Computed values

Task: estimate the r2SCAN result for Y2Zr4Zn3N3 (C2/c).
Answer: occupation n_4d per Y atom 2.0, band center ε_4d − E_F of occupied Y states -2.18 eV, occupation n_4d per Zr atom 2.9, band center ε_4d − E_F of occupied Zr states -2.41 eV, occupation n_3d per Zn atom 9.9 and band center ε_3d − E_F of occupied Zn states -6.90 eV

Task: estimate the r²SCAN+rVV10 result for SmSbTe (P4/nmm, tetragonal).
Answer: ε′(633 nm) 3.7 and ε_2 at 633 nm 6.2

Task: estimate the r²SCAN+rVV10 result for Cs₃Nb₂I₉ (P6₃/mmc, hexagonal).
Answer: linear pressure coefficient of E_g -37.2 meV/GPa, theoretical volumetric deformation potential of the energy gap 0.54 eV, theoretical direct band gap deformation potential ∂E_g,dir/∂ln V 0.45 eV, logarithmic volume derivative of the magnetic moment 0.22 and bulk modulus (K) 14.6 GPa

Q: What does r2SCAN give for IrZnGa₂ (Cmcm, orthorhombic)?
A: The bulk modulus is 137 GPa.

Q: What does r2SCAN give for La8Zn2Ga (C2/m)?
A: The single-crystal elastic constant C46 is -1.8 GPa.

Q: What does r²SCAN shifted to the HSE06 gap give for Cs2TiF7 (C2/c)?
A: The refractive index (589 nm, 59° from c) is 1.59, the refractive index along the b axis at 589 nm is 2.15 and the refractive index at 589 nm in a direction 17° from the a axis is 3.91.

Task: estimate the r2SCAN result for Ba₄Nb₂TcO₁₂ (R3m, rhombohedral).
Answer: minimum Tc–O interatomic distance 1.80 Å, minimum Nb–O interatomic distance 1.85 Å and minimum Ba–O interatomic distance 2.75 Å

Q: What does r2SCAN give for Ba4Sr5 (P63/mcm)?
A: The electron count per formula unit in the interstitial region is 0.12.

Task: estimate the r²SCAN+U result for LiAg₂PuO₄ (P2/m, monoclinic).
Answer: cell volume per atom 14.4 Å3/atom

Q: What does r2SCAN give for Ti₂IrPd₂PtAl₂ (P-4m2, tetragonal)?
A: The bandgap calculated with spin–orbit coupling (SOC) is 0.00 eV.

Q: What does r2SCAN give for Ti₂Rh₆B (Fm-3m, cubic)?
A: The mean net atomic charge of Ti from Bader analysis is 1.59 e, the mean net atomic charge of Rh from Bader analysis is -0.57 e and the mean net atomic charge of B from Bader analysis is 0.23 e.

Q: What does r²SCAN+rVV10 give for K₂Pa₂PuSe₆ (C2/m, monoclinic)?
A: The minimum Pa–Se interatomic distance is 2.89 Å, the minimum Pu–Se interatomic distance is 2.97 Å and the minimum K–Se interatomic distance is 3.29 Å.